Calculated properties

Se$_\text{O}$ in cubic Y$_{2}$O$_{3}$ was studied in r2SCAN (remark: this charge state isn't settled), where its closest selenium–yttrium distance, charge state -1 equals 2.55 Å and its Se dopant offset from the lattice site at q = -1 equals 0.50 Å.